We ran ωB97X-D3(BJ) on the gas-phase reaction MoO2Br2 + Si(NH2)(OSiH3)3 → MoO(OSi(OSiH3)3)(NH2)Br2 (second reactant: a molecular model of an amino group on oxide; surface modeled: silicon oxynitride) (remark: another of the model's groups binds in the highest saddle, which may lie too low) and found that its S(TS) − S(separated reactants) at 298 K and 1 bar on the singlet spin surface is -257.1 J/(mol K) and its change in zero-point energy on going from the free reactants to the singlet transition state is 12.6 kJ mol⁻¹.
When Al(CH$_3$)$_3$Cl* on Al/Cu-terminated θ-CuAl$_2$(101) is calculated with RPBE//rev-vdW-DF2 (remark: the same calculation in rev-vdW-DF2 missed its lab check), the formation energy referenced to solid Al and gas-phase CH$_4$, HCl and H$_2$ is 0.99 eV.
When the S$_\text{P}$–O$_\text{P}$ center in cubic GaP (charge +1, spin 1/2, about Cs symmetry, nucleus: Ga with 2 P at 2.37 Å and 1 S at 2.46 Å, with the most spin) is calculated with PBEsol on HSE06 geometries (remark: this charge is never the stable one), the net unpaired spin inside the atomic Voronoi polyhedron is 0.352 electrons.
When PdSi [Pnma] (MnP-type structure, axes b < a < c, in shear on (101) along [010], other stresses relaxed) is calculated with r2SCAN, the shear-induced dilatation at 15.8% shear strain is 1.7 % and the shear-induced dilatation at 17.5% shear strain is 2.4 %.
We ran RPBE//rev-vdW-DF2 on Al(N(CH$_3$)$_2$)Cl$_2$/NiAl(100) (Al-terminated) (remark: the same calculation in rev-vdW-DF2 missed its lab check on binding energies) and found that its harmonic free energy of adsorption at 10 Pa and 200 °C is -0.44 eV, its harmonic free energy of adsorption at 10 Pa and 300 °C is -0.15 eV and its harmonic free energy of adsorption at 10 Pa and 400 °C is 0.14 eV.
We ran r2SCAN on Pt on Ru's site in amorphous Ru37Ta37N26 (mean over sites) (remark: not checked against measurements; a learned potential made the glass; only 1 site gave a value; sites were chosen for an easy hop of the host's atom) and found that its dopant–vacancy pair binding energy, adjacent Ru vacancy, positive if attractive is 0.10 eV and its ΔE$_a$ vs Ru self-diffusion, vacancy hop (barrier difference − binding) is -0.49 eV.
When P segregated to the coincidence interface between Ru(0001) and N-terminated TaN(0001) in the WC structure (substituting for Ru 1.0 Å from the interface plane, one solute atom per 1.01 nm², matched at 16:13 surface cells, rotated by 13.9°, TaN strained by 2.2% and 2.2%) is calculated with r2SCAN (remark: not checked against measurements; an idealized interface, with no sites tried inside the TaN), the segregation energy ΔE$_{seg}$ from a bulk Ru substitutional site (negative if bound) is -0.69 eV.
We ran r2SCAN on the (31$\bar{4}$4) twin boundary in A3 Ti (remark: not checked against measurements) and found that its bulk W$_{sep}$ on the GB planes is 4.16 J m-2.
We ran PBE0-D3(BJ)//ωB97X-D3(BJ) on gaseous Ti(O)H2 (name: dihydridooxotitanium) and found that its EA_adiab is 1.74 eV.
We ran r²SCAN on r²SCAN+rVV10 geometries on a free-standing (001) film of 6 cation layers cut from monoclinic (P21/c) Hf0.5Zr0.5O2 (Hf and Zr in alternate planes, 2×1 cell, bare, doped with 2 Ga for Hf and 1 O vacancy per 53 Å² cell, dopants in the second cation layer at the face with the lower vacuum level before doping) (remark: the same calculation in r2SCAN+rVV10 missed its lab check; includes a lasting rearrangement of the host; the doped film is only metastable with the dopants in the middle) and found that its segregation energy of Ga from the film's middle, negative if favorable is -0.224 eV per Ga.
When one Ar atom in a-MgSiO$_3$ (at one cell's lowest site, centred 2.47 Å from the nearest atom of the undisturbed glass, closest contact Ar to O 2.74 Å) is calculated with rev-vdW-DF2 on r²SCAN+rVV10 geometries (remark: not checked against measurements; a learned potential made the glass; bonds of the glass change), the solution energy (relative to the free gas, negative if bound) is 0.71 eV.
We ran optB86b-vdW on r²SCAN geometries on Ir on N's site in Ta4N5 [I4/m] (the lowest of the inequivalent sites, rich limits set by the pure elements or spontaneous vacancies, ignoring other compounds) (remark: not checked against measurements) and found that its defect formation energy of dissolved Ir, Ta-rich chemical potentials, bulk Ir reference is 1.93 eV and its defect formation energy of dissolved Ir, N-rich chemical potentials, bulk Ir reference is 3.97 eV.
When diffusion of the pair of substitutional P and a vacancy on Ni sites along the (011) twin boundary in MnP-type NiSi is calculated with PBEsol (remark: not checked against measurements; the defect's lowest form includes an antisite, and might come apart), the defect formation energy at the boundary minus that of the same defect in bulk NiSi is -0.51 eV.
When a N$_\text{O}$ center in tetragonal ZrSiO$_4$ [I4$_1$/amd] (charge +2, spin 1/2, about C1 symmetry, nucleus: N with 1 O at 1.40 Å, 1 Si at 1.83 Å and 1 Zr at 2.21 Å, part of the defect and with the most spin) is calculated with HSE06 (remark: a lower, rearranged state exists), the ¹⁴N principal hyperfine coupling constant (smallest in magnitude) is -2.65 MHz, the ¹⁴N HFC principal value A$_{ii}$ (second largest in magnitude) is -4.22 MHz, the largest-magnitude principal value of the ¹⁴N hyperfine tensor is 123 MHz and the core-polarization contribution to the ¹⁴N isotropic hyperfine coupling constant is -42.3 MHz.
When an O atom (bonded to 3 In at 2.08 to 2.13 Å) in non-crystalline InGaZnO$_4$ formed by cooling at 3 kelvin per picosecond (defect-free, quenched sample 6) is calculated with LAK on r²SCAN geometries (remark: such values missed their lab check; a learned potential made the glass), the NQCC C_Q for ¹⁷O is 4.11 MHz.
When monoclinic β-Ga$_2$O$_3$ (C2/m) with 1.67% of the Ga atoms replaced by Nb (6.3×10²⁰ cm⁻³) (periodic array of neutral dopants, site beside 6 O, at the undoped r2SCAN lattice, site symmetry m) is calculated with r2SCAN (remark: not checked against measurements), the average relative change in lattice parameter for an unconstrained cell is 0.265 %, the a-axis strain for a fully relaxed cell is 0.231 %, the free-cell lattice strain along b is 0.341 %, the lattice strain normal to a and b if the cell were freed is 0.224 %, the ratio of linear lattice strain to dopant concentration, ε/N is 4.18 Å³ and the calculated ΔE$_g$ from dopant-induced strain only is -0.063 eV.
When an In atom (bonded to 5 O; 3.25 Å from the defect) at an O vacancy holding one H (charge +1; as H on metal; the missing O was bonded to 1 In and 2 Zn; nearest metals Zn at 1.9 Å, Zn at 2.0 Å, In at 2.1 Å, In at 3.3 Å and Ga at 3.4 Å) in amorphous oxide with a metal composition of In:Ga:Zn = 3:1:2 is calculated with r2SCAN (remark: such values missed their lab check, which had only other elements; a learned potential made the glass), the ¹¹⁵In nuclear quadrupole coupling constant (C_Q) is -185 MHz and the asymmetry parameter of the nuclear quadrupole interaction is 0.38.
When an V atom dissolved interstitially in amorphous Hf$_{41}$Si$_{11}$N$_{48}$ (relaxed from the largest voids, mean over sites) is calculated with PBEsol on r²SCAN geometries (remark: the same calculation in r2SCAN missed its lab check; a learned potential made the glass; single hops understate the barrier to diffusion), the smallest single-jump activation barrier is 1.23 eV and the E$_{sol}$ at the saddle point of the easiest hop, referenced to bulk V is 1.60 eV.
When CH$_3$OH(ads) → CH$_2$OH(ads) + H(ads) on Ru(0001) at a CH$_2$CHCH$_2$ precoverage of 2.9 nm⁻² (1.02 nm² cell) is calculated with optB88-vdW//rev-vdW-DF2 (remark: the same calculation in rev-vdW-DF2 missed its lab check on clean surfaces' barriers; it binds differently on the clean surface), the coverage-induced shift of the transition-state energy from its clean-surface value, both relative to the gas phase is 0.33 eV.
When the aqueous cleavage of the Si-O bond of SiF2-O in the ring SiF2O(SiH2O)2 (a cluster model of strained SiO2) by water (helped by H3PO4) (3 further explicit waters, etchant at 1 mol/L, associative path) is calculated with ωB97M-V/SMD//B3LYP-D4 (remark: this method missed its lab check), the Gibbs free energy change from the separated reactants to the second intermediate, an adduct, at 25 °C is 35.4 kJ mol⁻¹ and the free energy of the third transition state (Si-O bond breaking with hydrogen transfer) with respect to the isolated reactants at 25 °C is 35.9 kJ mol⁻¹.
We ran DD-PBE0 on HSE06 geometries on the Mn$_\text{i}$–Ga$_\text{Si}$ center in diamond cubic Si (charge 0, spin 2, about Cs symmetry) and found that its total spin-up minus spin-down population of the Ga atoms is 0.06 electrons, its total spin-up minus spin-down population of the Mn atoms is 3.53 electrons and its total spin-up minus spin-down population of the Si atoms is 0.41 electrons.
We ran HSE06-D3(BJ)//r²SCAN+rVV10 on the etch step (*Ge)(*GeCl)(*Si)SiCl → the surface without it + SiCl2(g) (SiCl2 leaving, with its neighbour's Cl; once the site has reacted with 1 Cl2) on bare p(2×2)-reconstructed Si$_{0.5}$Ge$_{0.5}$(100) with buckled dimers (1.22 nm² cell) (remark: r2SCAN+rVV10 missed its lab check on barriers; for the first to leave a perfect terrace; one random arrangement of the alloy; the products lie above the transition state; the saddle covers only part of the step) and found that its activation energy is 1.56 eV and its overall energy barrier (largest increase from any state to a subsequent one, including desorption) is 4.62 eV.
When an O atom (bonded to 2 Ga and 1 Zn; 1.47 Å from the defect) at an O vacancy (charge +2; the missing O was bonded to 3 Ga; nearest metals Ga at 1.8 Å, Ga at 2.2 Å, Ga at 2.5 Å, Zn at 2.9 Å and Zn at 3.8 Å) in amorphous Ga-Zn mixed oxide with a molar Ga-to-Zn ratio of 1:1 is calculated with r2SCAN (remark: such values missed their lab check; a learned potential made the glass; includes a lasting rearrangement of the glass), the NQCC C_Q for ¹⁷O is -5.59 MHz and the asymmetry parameter of the nuclear quadrupole interaction is 0.42.
When an O atom (bonded to 2 In and 2 Ga; 2.83 Å from the defect) at interstitial H (charge +1; as a hydroxyl; nearest metals In at 2.5 Å, In at 2.5 Å, In at 2.7 Å, Ga at 2.7 Å and Ga at 2.7 Å) in amorphous In-Ga mixed oxide with a molar In-to-Ga ratio of 1:2 is calculated with LAK on r²SCAN geometries (remark: such values missed their lab check; a learned potential made the glass), the NQCC C_Q for ¹⁷O is 2.84 MHz.